the magnesium zinc iodide MgZnI4 (space group P2/m) was studied in r²SCAN+rVV10 (remark: doubtful: it includes the strain energy of another functional's geometry), where its formation energy equals -1.15 eV atom⁻¹.
A (11-20) slab of TaMoCN (space group P3m1) (8.8 Å slab) was studied in revPBE, where its work function equals 3.79 eV.